| Crystal | Space group | System | Functional | Remark | Result |
|---|---|---|---|---|---|
| TiMoTe4 | P-3m1 | As substituting for Te (site 1 of 4), 1 in 24 | DFT (LDA) | doubtful: it includes the strain energy of another functional's geometry | substitution energy 0.78 eV |
| Ir3In7 | Im-3m, #229 | - | hybrid DFT (HSE06) | - | calculated electronic gap between occupied and empty levels 0.000 eV |